Calculated properties

sapphire (Al₂O₃), complex of an Y substitutional on Al and a Ge substitutional on Al, charge 0, spin 1/2, about C3 symmetry, nucleus: O with 4 Al at 1.86 to 2.00 Å, 4.73 Å from the atom with the most spin, mean of 3 alike by DD-PBE0 on HSE06 geometries (remark: this charge is never the stable one) → a_iso(¹⁷O) -3.84 MHz, electron–nuclear dipolar coupling constant T for ¹⁷O (A∥ = A_iso + 2T) -0.57 MHz, quadrupolar coupling constant χ of oxygen-17 2.54 MHz, N↑ − N↓ in the atom's Voronoi cell 0.004 electrons